Calculated properties

Q: What does HSE06 give for Cs3PbCo2F9 (cesium lead cobalt fluoride) in P-3m1, #164?
A: The sizes of the largest moments within atomic spheres (Co) is 2.66 μB.

Q: What does HSE06 give for TlCu6O8Cl in Fm-3m?
A: The sizes of the largest moments within atomic spheres (Cu) is 0.72 μB.

Task: estimate the HSE06 result for Rb2TcO4 (rubidium technetium oxide) in Pnma, #62.
Answer: sizes of the largest moments within atomic spheres (Tc) 0.42 μB

Q: What does HSE06 give for PbCo2(AsO4)2 in R-3, #148?
A: The sizes of the largest moments within atomic spheres (Co) is 2.63 μB.

Q: What does HSE06 give for AcRhF7 in P21?
A: The sizes of the largest moments within atomic spheres (Rh) is 0.61 μB.

Q: What does HSE06 give for CsTiSnCl6 in C2?
A: The sizes of the largest moments within atomic spheres (Ti) is 0.82 μB.

Task: estimate the HSE06 result for Pb2ZnCoO6 (lead zinc cobalt oxide) in R3, #146.
Answer: sizes of the largest moments within atomic spheres (Co) 2.60 μB

Task: estimate the HSE06 result for Rb2NbI4Br2 in C2/m, #12.
Answer: sizes of the largest moments within atomic spheres (Nb) 0.69 μB